Computed values

* Rb₂I₃BrF₂ (space group I4mm, tetragonal): PBEsol ΔE_f -1.47 eV per atom
* MnB4 (space group Immm): SCAN (remark: doubtful: it includes the strain energy of another functional's geometry) ΔE_f -0.22 eV per atom
* WRe₄Al (space group F-43m, cubic): vdW-DF-cx ΔE_f 0.33 eV per atom
* Ti₃Ru (space group Pm-3n, cubic): PBEsol ΔE_f -0.28 eV per atom
* NbAuMg (space group P6₃/mmc, hexagonal): r2SCAN ΔE_f -0.11 eV per atom
* YFeO₃ (space group R-3c, rhombohedral): SCAN+rVV10 ΔE_f -2.80 eV per atom
* CaHgZnSi₂ (space group I-4m2, tetragonal): LDA ΔE_f -0.25 eV per atom
* ScBiO₃ (space group P-1, triclinic): r2SCAN ΔE_f -2.47 eV per atom
* phase III Na₂SO₄: AM05 ΔE_f -1.81 eV per atom [experimental value: formation enthalpy = -330.9 kcal/mol (III, 298 K)]
* HfRuIn₅ (space group P4/mmm, tetragonal): PBEsol ΔE_f -0.10 eV per atom
* Ca2HgO2Cl2 (space group C2/m): MS2 (remark: doubtful: it includes the strain energy of another functional's geometry) ΔE_f -2.14 eV per atom
* BaRu₂Sb₂ (space group I4/mmm, tetragonal): LDA ΔE_f -0.38 eV per atom
* Ru4CuGa5 (space group P4/mmm): SG4 ΔE_f -0.30 eV per atom
* ZrRuSi (space group Imm2, orthorhombic): PBEsol ΔE_f -0.71 eV per atom
* Nb₃TeS₅ (space group P31m, trigonal): LDA (remark: doubtful: it includes the strain energy of another functional's geometry) ΔE_f -1.07 eV per atom
* SrB₂S₄ (space group Cccm, orthorhombic): PET-MAD-S 1.6 (machine-learned potential) ΔE_f -1.17 eV per atom
* InSeO₃F (space group P-1, triclinic): PBEsol ΔE_f -1.43 eV per atom
* Ga₄NAs₃ (space group Pmm2, orthorhombic): HSE06 (remark: doubtful: it includes the strain energy of another functional's geometry) ΔE_f -0.32 eV per atom
* Ta₃Nb₃In₂ (space group I4mm, tetragonal): HSE06 ΔE_f -0.07 eV per atom
* K3Tl2AuO2Te (space group P-4m2): r2SCAN+D3(BJ)-ATM ΔE_f -0.90 eV per atom
* HfMo2N2 (space group Immm): vdW-DF3-opt1 ΔE_f -0.87 eV per atom
* Ru₂Rh₂Cu₂AlGa (space group P4mm, tetragonal): r2SCAN ΔE_f -0.22 eV per atom
* Sc₄AlN₅ (space group I4/m, tetragonal): PBEsol ΔE_f -1.87 eV per atom
* Al₆AsSb₅ (space group Pmm2, orthorhombic): PET-OMat-S (machine-learned potential) ΔE_f -0.19 eV per atom